Computed values

Within r2SCAN, CoNi₃Cu₃ in R3m, No. 160 is found to have a density of states N(E) averaged over approximately EF ± 0.4 eV of 0.796 states/eV per atom, a near-EF spin polarization of -63.51 % and a largest atomic spin magnetic moment of 1.946 Bohr magnetons. Within r2SCAN, Nb₈CN₃ in P-3m1, No. 164 is found to have a density of states N(E) averaged over approximately EF ± 0.4 eV of 0.415 states/eV per atom. Neutral Rhᵢ in HgRhF₆ in R-3, No. 148 (32-atom simulation cell) was studied in PBEsol, where its density of states N(E) averaged over approximately EF ± 0.4 eV equals 0.423 states/eV per atom, its near-EF spin polarization equals -22.36 %, its cell spin magnetic moment equals 0.998 Bohr magnetons and its largest atomic spin magnetic moment equals 0.205 Bohr magnetons. Cr3Si-type triniobium aluminide was studied in HISS, where its density of states N(E) averaged over approximately EF ± 0.4 eV equals 1.004 states/eV per atom. Pd₇SnSb₂ in I4/mmm, No. 139 was studied in r2SCAN, where its density of states N(E) averaged over approximately EF ± 0.4 eV equals 0.353 states/eV per atom. La_Nb in beta-niobium subcarbide in P-31m, No. 162 (1-in-18 replacement) was studied in MVS, where its density of states N(E) averaged over approximately EF ± 0.4 eV equals 0.533 states/eV per atom. Within PBEsol, dihafnium nitride in P-3m1, No. 164 is found to have a density of states N(E) averaged over approximately EF ± 0.4 eV of 0.675 states/eV per atom, a G_Hill of 90.52 GPa, a Young's modulus E in the Hill approximation of 233.3 GPa, a single-crystal elastic constant C11 of 360.1 GPa, a single-crystal elastic constant C12 of 76.41 GPa and a single-crystal elastic constant C13 of 105.6 GPa. Sr3HfV2O9 in P-3m1 was studied in r2SCAN, where its density of states N(E) averaged over approximately EF ± 0.4 eV equals 0.205 states/eV per atom, its near-EF spin polarization equals 98.28 % and its largest atomic spin magnetic moment equals 0.881 Bohr magnetons. Neutral Fe_S in FeNi₂S₄ in I4₁/amd, No. 141 (28-atom simulation cell) was studied in r2SCAN (remark: doubtful), where its density of states N(E) averaged over approximately EF ± 0.4 eV equals 0.387 states/eV per atom, its near-EF spin polarization equals -45.00 %, its cell spin magnetic moment equals 9.889 Bohr magnetons and its largest atomic spin magnetic moment equals 3.328 Bohr magnetons. Au₉CuIn₂ in P4/mmm, No. 123 was studied in HSE06, where its density of states N(E) averaged over approximately EF ± 0.4 eV equals 0.265 states/eV per atom. As_O (site 2 of 3) in Ba₆O₅F in C2/m, No. 12 (1-in-15 replacement) was studied in HISS, where its density of states N(E) averaged over approximately EF ± 0.4 eV equals 0.146 states/eV per atom. Neutral Ni_Rh (next to 8 Ni and 4 Rh) in Rh₃Ni₂ in I4/mmm, No. 139 (25-atom simulation cell) was studied in r2SCAN (remark: doubtful: the cells may be in different spin or electronic states, so their differences needn't come from the stated change), where its density of states N(E) averaged over approximately EF ± 0.4 eV equals 1.262 states/eV per atom. Within r2SCAN, Ca₆NbO₈ in I4/mmm, No. 139 is found to have a density of states N(E) averaged over approximately EF ± 0.4 eV of 0.403 states/eV per atom. TiIrGa5 in P4/mmm was studied in optPBE-vdW, where its density of states N(E) averaged over approximately EF ± 0.4 eV equals 0.509 states/eV per atom. Within HSE06, Nb_V in Ti₂VMo₅ in I4/mmm, No. 139 (1-in-4 replacement) is found to have a density of states N(E) averaged over approximately EF ± 0.4 eV of 0.855 states/eV per atom. orthorhombic PtSi in Pnma was studied in rev-vdW-DF2, where its density of states N(E) averaged over approximately EF ± 0.4 eV equals 0.241 states/eV per atom. Within r2SCAN+rVV10, neutral V_Mn in MnFePt₂Ni₄ in Pmm2, No. 25 (32-atom simulation cell) is found to have a density of states N(E) averaged over approximately EF ± 0.4 eV of 0.586 states/eV per atom, a near-EF spin polarization of -39.88 %, a cell spin magnetic moment of 38.58 Bohr magnetons and a largest atomic spin magnetic moment of 3.877 Bohr magnetons. P_Se (site 1 of 2) in Y₄AsSe₃ in I4/mmm, No. 139 (1-in-12 replacement) was studied in PBEsol, where its density of states N(E) averaged over approximately EF ± 0.4 eV equals 0.392 states/eV per atom. Sn_Sb in Zr₅Ga₂Sb in Fmmm, No. 69 (1-in-4 replacement) was studied in PBEsol, where its density of states N(E) averaged over approximately EF ± 0.4 eV equals 1.129 states/eV per atom. Fe₃Co₄PdB₈ in P1, No. 1 was studied in r2SCAN, where its density of states N(E) averaged over approximately EF ± 0.4 eV equals 0.450 states/eV per atom, its near-EF spin polarization equals -36.49 % and its largest atomic spin magnetic moment equals 1.712 Bohr magnetons. Within HSE06, neutral Sc_Mg in MgScCu₄ in F-43m, No. 216 (48-atom simulation cell) is found to have a density of states N(E) averaged over approximately EF ± 0.4 eV of 0.398 states/eV per atom. Within LDA, PdRhSe₃ in R-3, No. 148 is found to have a density of states N(E) averaged over approximately EF ± 0.4 eV of 0.570 states/eV per atom. Sn substituting for P (next to 1 Al and 3 Ga) in Ga7AlN6P2 in P3m1 (1 in 8) was studied in HSE06, where its density of states N(E) averaged over approximately EF ± 0.4 eV equals 0.053 states/eV per atom. Within PBEsol, vanadium replacing Cr in ScCrO₄ in I4₁/amd, No. 141 (1-in-6 replacement) is found to have a density of states N(E) averaged over approximately EF ± 0.4 eV of 0.345 states/eV per atom, a near-EF spin polarization of 89.15 %, a cell spin magnetic moment of 4.962 Bohr magnetons and a largest atomic spin magnetic moment of 0.770 Bohr magnetons.